DFT results

compound  system  functional  remark  result
SiBr4 on a Si(100)-(2×1) slab whose dimer atoms each carry one H  molecular adsorption, coverage 0.85 nm⁻²  r2SCAN+rVV10  not checked against measurements  E_ads (negative for stable adsorption) -0.36 eV
NMe3 adsorbed on TiN(111), with a full layer of O in the places of the next N, and H on one O in three  coverage 1.08 per nm², intact  r2SCAN+rVV10  not checked against measurements; an idealized termination  E_ads (negative for stable adsorption) -1.14 eV
atomic H adsorbed on bare anatase TiO2(101)  at an adsorbate coverage of 0.86 per square nanometre  r2SCAN+rVV10  not checked against measurements; a self-trapped state could be lower; the gap nearly closes, so it's sensitive to the cell and method  E_ads (negative for stable adsorption) -2.34 eV; adsorption energy relative to ½ H2 0.00 eV
SiCl2 on the Si-terminated (111) surface of CoSi2 precovered with 10.8 O/nm²  surface cell area 1.12 nm²  optB88-vdW//rev-vdW-DF2  the same calculation in rev-vdW-DF2 missed its lab check on clean surfaces; the surface itself rearranges; the layer rearranges into a lower form than its reference; an adsorbed state may be short-lived; the layer has a lower arrangement that the search missed; may include a further rebuilding of the surface  adsorption energy (negative values indicate binding) -1.33 eV; shift in adsorption energy vs. the clean surface (positive if weaker) 0.86 eV
AlCl3 adsorbate on NH2-modified α-cristobalite SiO2(101) (NH2: 4.9 nm⁻²)  molecular adsorption, coverage 0.61 nm⁻²  RPA@PBEsol//r2SCAN+rVV10  not checked against measurements; counts from the monomer, though the vapour can be largely dimers; the surface is metastable, as it has a lower form  E_ads (negative for stable adsorption) -2.15 eV
pyridine adsorbed on fluorinated β-Ga2O3(010), with 2.9 terminal F and 8.7 bridging F per nm²  molecular adsorption, coverage 0.73 nm⁻²  RPBE-D3//r2SCAN+rVV10  not checked against measurements; the surface is metastable, as it has a lower form  E_ads (negative for stable adsorption) -1.74 eV
Ti(C6H6)2 adsorbed on Al-terminated Al3Ti(110)  -  RPBE//rev-vdW-DF2  the same calculation in rev-vdW-DF2 missed its lab check  adsorption energy (negative values indicate binding) 0.21 eV; formation energy relative to Ti(s), CH4(g) and H2(g) 14.65 eV
atomic N adsorbed on θ-TaN(0001), with a full layer of NH in the places of the next N  at an adsorbate coverage of 1.12 per square nanometre  RPA@PBEsol//r2SCAN+rVV10  not checked against measurements; an idealized termination; a bond of the surface opens  E_ads (negative for stable adsorption) -3.14 eV